DFT results

Formula & Case & Method & Remark & +2/+1 CTL referenced to the VBM of amorphous Al$_{2}$O$_{3}$ [eV] \\
\hline
an O vacancy near the interface of amorphous Al2O3 on amorphous SiO2 & 5.4 Å into the amorphous Al2O3 from interface 2, at a site bonded to 2 Al & TASK & one site in one model; a metastable level in HSE06; a nearby site is lower; a lower state of another sort isn't counted; includes a wider rearrangement of the stack; not converged with the cell's size; a lower structure may be missing; the same calculation in HSE06 missed its lab check & 4.31 \\